Simulation summary

compound  case  theory  remark  C_Q (e²qQ/h) of ⁷¹Ga [MHz]  asymmetry parameter η of the electric field gradient tensor
amorphous InGaZnO₄ quenched at 270 K/ps  Ga atom (neighbours O at 1.85, 1.86, 1.86 and 1.93 Å; nearest metal In at 3.05 Å; 2.41 Å from the defect) at an O vacancy (charge +2; the missing O was bonded to 1 In and 2 Ga; nearest metals Ga at 2.1 Å, In at 2.2 Å, Ga at 2.4 Å, Zn at 3.0 Å and Ga at 3.0 Å)  LAK on r²SCAN geometries  such values missed their lab check; a learned potential made the glass; includes a lasting rearrangement of the glass  33.0  0.17